{"formula": "otherwise bare GaN(10-10)", "case": "reaction NH3(g) + CH3* → NH2* + CH4(g) (exchange with a surface group; the molecule's H atom bonds to the surface group's C atom, and the rest of the molecule stays on the surface) at a surface Al atom next to N, neighbouring N site occupied by H, cell area 1.32 nm²", "xc": "HSE06-D3(BJ)//r²SCAN+rVV10", "remark": "not checked against measurements", "activation energy from the adsorbed state [eV]": 1.40, "relative energy of the transition state (zero = separated reactants) [eV]": -0.32, "E_b,rev referenced to the adsorbed products [eV]": 0.76}
{"formula": "rhombohedral cobalt(II) oxide (CoO)", "sg": "R3m, no. 160", "xc": "optB88-vdW//rev-vdW-DF2", "remark": "not checked against measurements; has imaginary modes; open d shells are described poorly without a U", "heat of formation at 298 K from solid cobalt and O2 gas at 1 bar, with harmonic phonons [eV per atom]": -0.901}
{"formula": "an isolated pair of neutral V and I atoms", "case": "lowest electronic state found, relative to the separate atoms", "xc": "scalar-relativistic LDA", "remark": "not checked against measurements", "pair potential V(r) at r = 2.2 Å [eV]": -3.235}
{"formula": "wurtzite AlN doped with 16.7% Gd on the cation sites", "case": "(0001) thin film under +2% biaxial strain, one quasirandom Al40Gd8N48 supercell", "xc": "r²SCAN+rVV10", "effective coordination number of Al": 3.9, "mean interatomic distance from Al to its bonded neighbors [Å]": 1.926, "effective coordination number of Gd": 4.1, "mean interatomic distance from Gd to its bonded neighbors [Å]": 2.261, "effective coordination number of N": 3.6, "mean interatomic distance from N to its bonded neighbors [Å]": 1.942}
{"formula": "scission of surface-bound CH3C(CH3)NC(CH3)N into surface-bound CH3C(CH3)N and CH3CN on the Co/Si termination of CoSi(100)", "xc": "harmonic transition-state theory on r²SCAN+rVV10//rev-vdW-DF2", "remark": "the same calculation in rev-vdW-DF2 missed its lab check on barriers; the energy of spin polarization is rev-vdW-DF2's; the slab's lower magnetic state isn't used", "log10 of the forward rate constant in s⁻¹ at 200 °C": 6.4, "log10 of the forward rate constant in s⁻¹ at 300 °C": 7.5, "log10 of the forward rate constant in s⁻¹ at 400 °C": 8.3}
{"formula": "InGaZnO4 in a low-density amorphous state at 5.24 g/cm³", "case": "O vacancy (charge +1; the missing O was bonded to 2 Ga and 2 Zn; nearest metals Ga at 1.7 Å, Zn at 2.1 Å, Zn at 2.3 Å, Ga at 2.6 Å and Zn at 3.5 Å)", "xc": "HSE06 on r²SCAN geometries", "remark": "not checked against measurements; a learned potential made the glass; the structure isn't a minimum in HSE06; this form is never the stable one in HSE06", "standard deviation of the full EPR spectrum due to In, Ga and H hyperfine splittings [mT]": 78.2, "square root of the second central moment of the full EPR spectrum due to In, Ga and H hyperfine interactions without the nucleus contributing most [mT]": 18.9, "PR_spin (fraction of cell, ≈170 atoms)": 0.033}
{"formula": "amorphous Si3N4 with 4.3 NH2 and 4.3 NH per 100 Å² of surface", "case": "bis(ethylcyclopentadienyl)ruthenium adsorbed on a full inhibitor layer of acetylacetone (enol) (bound by Hacac + NH2* → C5H7O2* + NH3; 3.4 per nm²), lateral cell area 1.16 nm², under 10 Pa of gas", "xc": "transition-state theory on rev-vdW-DF2//r²SCAN+rVV10", "remark": "not checked against measurements; one patch of a glass that a learned potential made; the slab has a lower form; with estimated vibrations", "log10 of the equilibrium fractional coverage of the molecular (non-dissociated) precursor state at 250 °C, ignoring its reactions": -8.7}
{"formula": "amorphous oxide with a metal composition of In:Ga:Zn = 2:1:1", "case": "O atom (bonded to 4 In at 2.11 to 2.32 Å), quenched sample no. 4, free of defects", "xc": "HSE06 on r²SCAN geometries", "remark": "such values missed their lab check; a learned potential made the glass", "nuclear quadrupole coupling constant C_Q of ¹⁷O [MHz]": 4.08}
{"formula": "Mg-doped rocksalt Al0.67Sc0.33N with 18.8% cation substitution and charge-compensating vacancies on 6.25% of the nitrogen sites", "case": "fully relaxed, single Al23Sc16Mg9N45 SQS", "xc": "r2SCAN meta-GGA", "remark": "the same calculation in r2SCAN+rVV10 missed its lab check", "ΔE vs. wurtzite (B4) [meV per formula unit]": -24.6}
{"formula": "borophosphosilicate glass with three B and two P to 14 Si (modelled as Si28B6P4O75)", "case": "reaction Si-O + H2O → Si-OH + H-O of one molecule with one Si-O bond, at one 1.62 Å bond picked for a low transition state, with the attacked Si bonded to 4 O, and the leaving O to 2 Si at an angle of 133° to the bond", "xc": "transition-state theory on r²SCAN+rVV10", "remark": "not checked against measurements; the glass is a bond-switching model; no tunnelling or back reaction", "log10(A/s⁻¹) at 900 °C (ZPE term included in A)": 13.6}
{"formula": "clean Si(001)-(2×1) with one subsurface P atom just below the reaction site", "case": "reaction Si2H6(g) → Si2H5* + H* (dissociative adsorption) at the two atoms of one dimer (bare Si and bare Si), surface supercell of 2.36 nm²", "xc": "r²SCAN+rVV10", "new Si-Si bond length in the product [Å]": 2.34, "d_H-Si (new bond, final state) [Å]": 1.49}
{"formula": "periclase (magnesium oxide)", "case": "defect pair of substitutional boron on the magnesium site and substitutional boron on the magnesium site, minimum-energy configuration at every charge state", "xc": "HSE06 hybrid DFT", "remark": "not checked against measurements", "charge-state transition level (+2/0) referenced to the VBM [eV]": 3.71, "shift per unit pressure of the (+2/0) defect level measured from the valence band edge, E_T − E_V [meV/GPa]": -12, "pressure coefficient of E_C − ε(+2/0) [meV/GPa]": 76}
{"formula": "a-SiO2 with a surface OH coverage of 4.1 per nm²", "case": "reaction BuPO3H2 → O2P(OH)Bu* + H* (by O-H scission, opening one of the surface's Si-O bonds; BuPO3H2 = butylphosphonic acid), supercell area of 1.45 nm²", "xc": "optB88-vdW//r²SCAN+rVV10", "remark": "not checked against measurements; one patch of a glass that a learned potential made; the slab has a lower form", "ΔE, separated reactants → adsorbed products, annealed surface [eV]": -1.51}
{"formula": "Si(111) covered by 1 ML H (one per top Si atom)", "case": "etch step (*Si)3SiBr + Br(g) → (*Si)2SiBr2 + *Si• (Br• breaking the Si-Si back bond), cell area 1.15 nm²", "xc": "rev-vdW-DF2//r²SCAN+rVV10", "remark": "r2SCAN+rVV10 missed its lab check on barriers; a barrierless path may exist; its electronic state is in doubt; semilocal DFT tends to lower or remove radicals' barriers; the etchant has already bound at the start; the saddle may be that of another motion; without the halogen atom's spin-orbit coupling", "apparent activation barrier relative to the separated reactants [eV]": -0.52}
{"formula": "Cl-passivated Ge(001)-(2×1)", "case": "reaction SiH4(g) + Cl* → H* + SiH3Cl(g) (exchange with a surface group; the two bonds swap partners) at a surface Sn atom next to Ge, surface supercell of 2.56 nm²", "xc": "transition-state theory on r²SCAN+rVV10", "remark": "not checked against measurements", "base-10 logarithm of the per-site rate (s⁻¹, per free site) of barrier crossing from the gas at 1 Torr and 300 °C": -7.0, "base-10 logarithm of the per-site rate (s⁻¹, per free site) of barrier crossing from the gas at 1 Torr and 400 °C": -5.6, "base-10 logarithm of the per-site rate (s⁻¹, per free site) of barrier crossing from the gas at 1 Torr and 500 °C": -4.5}
{"formula": "reaction of WOCl4 with SiH2Cl2 to form WO(SiHCl2)Cl3 and HCl in the gas phase", "xc": "PBE0-D3(BJ)//ωB97X-D3(BJ)", "remark": "not checked against measurements", "Δ_rH(298 K) [kJ/mol]": 57.3}
{"formula": "gas-phase DEA reaction CoHCl + e⁻ → CoH⁻ + Cl", "xc": "B2GP-PLYP-D3(BJ)//ωB97X-D3(BJ)", "remark": "not checked against measurements; a ground state's spin is unsure", "minimum energy thermochemically required for the reaction at 0 K [eV]": 3.76}
{"formula": "freestanding (111)-oriented nonpolar Pbcn HfO2 thin film with a thickness of 5 cation layers", "case": "indexed using lattice parameters 4.9, 5.7 and 5.2 Å, applied biaxial strain of -3%, nothing adsorbed", "xc": "PBEsol in Quantum ESPRESSO on r²SCAN+rVV10 geometries", "remark": "not checked against measurements; the film left that phase as it relaxed, and what it became depends on the search", "(E_slab − N·E_bulk)/(2A), with E_bulk at the same strain as the slab [J/m2]": 1.114}
{"formula": "rutile germanium dioxide", "sg": "P42/mnm, no. 136", "case": "interstitial carbon", "xc": "r2SCAN meta-GGA", "net atomic charge of C from Bader analysis, defect charge state +4 [e]": 2.34, "net atomic charge of C from Bader analysis, defect charge state +2 [e]": 1.18, "net atomic charge of C from Bader analysis, defect charge state 0 [e]": 0.28}
{"formula": "disordered RuO2 layer on Ru(0001), with 3.8 OH per nm² (a model of ruthenium's native oxide)", "case": "reaction Ru(tmm)(CO)3 → C7H5O3Ru* + H* (by C-H scission; Ru(tmm)(CO)3 = tricarbonyl(trimethylenemethane)ruthenium), 1.57 nm² cell, gas at 10 Pa", "xc": "transition-state theory on r²SCAN+rVV10", "remark": "this method missed its lab check on sticking probabilities; includes a change of the surface's moments; one patch of a glass that a learned potential made; the adsorbed molecule has a nearly broken bond; with estimated vibrations", "lg(A/s⁻¹) for the forward reaction of the adsorbed reactant, T = 250 °C": 14.5, "common logarithm of the forward reaction rate coefficient (per second, from the adsorbed state) at 250 °C": 1.4}
{"formula": "CH3C(CH2)CH3 adsorbed on Si-terminated TaSi2(10-12)", "xc": "optB88-vdW//rev-vdW-DF2", "remark": "the same calculation in rev-vdW-DF2 missed its lab check on binding energies", "G_ads (harmonic), 10 Pa, 200 °C [eV]": 0.45, "G_ads (harmonic), 10 Pa, 300 °C [eV]": 0.73, "G_ads (harmonic), 10 Pa, 400 °C [eV]": 1.01}
{"formula": "dissociation of Ta(cyclo[CCHCHCHCH])(CO)4* into Ta(CO)4* and cyclo[CCHCHCHCH]* on the Al-terminated Al3Ta(110) surface", "xc": "rev-vdW-DF2", "length of the breaking Ta-C bond in the transition state [Å]": 3.14, "absolute value of the transition-state imaginary frequency, frozen slab [cm⁻¹]": 82, "net QTAIM charge on the adsorbate in the transition state [e]": -3.64, "zero-point energy correction to the forward activation energy [eV]": -0.02}
{"formula": "(Mg, Ta) co-doped layered hexagonal AlN with 16.7% Mg and 8.33% Ta on the cation sites, layers held flat", "case": "in-plane lattice fixed to that of wurtzite (0001) at 0% biaxial strain, one Al36Mg8Ta4N48 special quasirandom structure", "xc": "HSE06 on r²SCAN+rVV10 geometries", "remark": "not checked against measurements", "top of the valence band relative to that in the wurtzite film after aligning at the anion sites [eV]": 0.98, "conduction-band minimum (CBM) position vs. that of the WZ film, with energies lined up at the anions [eV]": -0.71}
{"formula": "Hf(HBr)NBr3 adsorbed on HfN(100) exposing both Hf and N atoms", "xc": "rev-vdW-DF2", "remark": "the program warned about an electronic state", "net charge of the adsorbed species by Bader analysis [e]": -1.40, "ΔΦ (after minus before adsorption) at one adsorbate per 1.03 nm² [eV]": 0.57, "highest harmonic vibrational frequency of the adsorbate [cm⁻¹]": 2463}
{"formula": "reaction CH3C* → CH3* + C* on Si-terminated hexagonal MoSi2(10-11)", "xc": "harmonic transition-state theory on rev-vdW-DF2", "remark": "this method missed its lab check on barriers", "log10 of the forward rate constant in s⁻¹ at 200 °C": -7.3, "log10 of the forward rate constant in s⁻¹ at 300 °C": -3.7, "log10 of the forward rate constant in s⁻¹ at 400 °C": -1.2, "log10(k_rev/s⁻¹) at 300 °C, per site at unit coverages": -5.1}
{"formula": "gas-phase dissociative electron attachment e⁻ + AsCl2(SMe) → AsCl(SMe)⁻ + Cl", "xc": "B2GP-PLYP-D3(BJ)//ωB97X-D3(BJ)", "remark": "not checked against measurements", "minimum energy thermochemically required for the reaction at 0 K [eV]": 1.36}
{"formula": "gaseous CH3CF=CH2", "case": "name: 2-fluoropropene", "xc": "binary-encounter-Bethe (BEB) theory on Hartree-Fock orbitals with an ωB97M-V threshold", "σ_max (total electron-impact ionization) [Å²]": 7.75}
{"formula": "ligand exchange reaction [La(H2O)9]³⁺ + C2H3O2⁻ → [La(C2H3O2)(H2O)8]²⁺ + H2O in water", "case": "ligand, in any protonation state: acetate", "xc": "PBE0-D3(BJ)/SMD//B3LYP-D4 with 12 explicit outer waters", "remark": "the same calculation in ωB97M-V/SMD missed its lab check; the method's mean absolute error on like measurements is 2.2 log units", "log10 of the stability constant at 25 °C": 2.6}
{"formula": "the reaction Rh(CH2CHCH2)(CO)2(g) + 4 O2(g) → Rh(s) + 5 CO2(g) + 5/2 H2(g)", "xc": "r²SCAN+rVV10//rev-vdW-DF2", "remark": "this method missed its lab check, putting depositions too far uphill", "ZPE-uncorrected reaction energy (electronic energies only) [eV]": -16.86, "Gibbs free energy of reaction at 200 °C and 1 bar partial pressure of each gas [eV]": -18.18, "Gibbs free energy of reaction at 300 °C and 1 bar partial pressure of each gas [eV]": -18.40, "Gibbs free energy of reaction at 400 °C and 1 bar partial pressure of each gas [eV]": -18.62}
{"formula": "gas-phase dissociative ionization e⁻ + HfCp2(OMe)2 → HfCp2(OMe)⁺ + OCH3 + 2 e⁻", "xc": "ωB97M-V//ωB97X-D3(BJ)", "remark": "not checked against measurements", "minimum energy thermochemically required for the reaction at 0 K [eV]": 9.70}
{"formula": "2H-tungsten diselenide", "case": "substitutional ruthenium on the tungsten site", "xc": "r²SCAN+rVV10", "net atomic charge of Ru from Bader analysis, defect charge state +2 [e]": 0.35, "net atomic charge of Ru from Bader analysis, defect charge state +1 [e]": 0.36, "net atomic charge of Ru from Bader analysis, defect charge state 0 [e]": 0.33, "net atomic charge of Ru from Bader analysis, defect charge state -1 [e]": 0.34}
{"formula": "polar orthorhombic (Pca21) Hf0.5Zr0.5O2 with Ga on 6.25% of the cation sites and compensating vacancies on 1.56% of the O sites", "case": "(111) film at 0% biaxial strain, one quasi-random Hf15Zr15Ga2O63 cell, single domain, axis 1 the long one and 3 along the polarization as counted from fluorite", "xc": "r2SCAN meta-GGA", "remark": "not checked against measurements", "stiffness matrix element C11 [GPa]": 315, "stiffness matrix element C22 [GPa]": 387, "stiffness matrix element C33 [GPa]": 395, "stiffness matrix element C23 [GPa]": 131, "stiffness matrix element C13 [GPa]": 96, "stiffness matrix element C12 [GPa]": 123}